Simulation summary

ZnVF$_{6}$ (P312), fixed ZnNbF$_{6}$ cell | DFT-PBEsol | magnetization M: 0.12 μB/atom
MnIr7 (Fm-3m) | PBEsol+SOC (remark: not the ground state) | magnetization M: 0.31 μB/atom
VTl$_{2}$F$_{4}$ (I4/mmm), (001) in-plane biaxial strain of +2.4% | PBEsol+SOC | magnetization M: 0.42 μB/atom
Co$_{2}$Pt$_{3}$Cu (P4/mmm) | DFT-r2SCAN | magnetization M: 0.85 μB/atom
ScTiFe$_{4}$ (F$\bar{4}$3m) | DFT (LDA) (remark: doubtful) | magnetization M: 0.93 μB/atom
VWS3Se (P3m1) | HSE06+D3(BJ) | magnetization M: 0.17 μB/atom
Mg$_{3}$Pt$_{6}$CoNi$_{2}$ (C2/m) | DFT-r2SCAN (remark: doubtful) | magnetization M: 0.38 μB/atom
MnNi$_{3}$Ga$_{2}$ (P$\bar{3}$m1), +1.5% biaxial strain in (0001), no Poisson relaxation | PBEsol+SOC | magnetization M: 0.66 μB/atom
TiMo$_{3}$S$_{6}$Te$_{2}$ (P3m1), fixed ZrMo$_{3}$S$_{6}$Te$_{2}$ cell | DFT-PBEsol | magnetization M: 0.00 μB/atom
FeCo$_{2}$Sn$_{4}$ (I4/mmm) | DFT-r2SCAN | magnetization M: 0.42 μB/atom
D03 Fe$_{3}$Al, (001) in-plane biaxial strain of -1% | TASK | magnetization M: 1.98 μB/atom [expt.: unstrained Fe3Al (Fm-3m): saturation moment per atom 1.3 μB]
CuCrO2 (Cmcm), at 4.5 GPa | DFT-r2SCAN | magnetization M: 0.00 μB/atom
RbReCl$_{6}$ (R$\bar{3}$), (10$\bar{1}$0) in-plane biaxial strain of +0.5% | DFT-r2SCAN | magnetization M: 0.25 μB/atom
Ruddlesden-Popper Sr$_{3}$Fe$_{2}$O$_{6}$, under +1.5% shear between [001] and [110] | WC (remark: not the ground state) | magnetization M: 0.80 μB/atom
Ba$_{2}$RuInO$_{6}$ (Fm$\bar{3}$m), (111) in-plane biaxial strain of +1.5% | r2SCAN+D3(BJ)-ATM (remark: not the ground state) | magnetization M: 0.30 μB/atom
LiFeHf$_{2}$O$_{6}$ (R3) | vdW-DF-cx+U | magnetization M: 0.50 μB/atom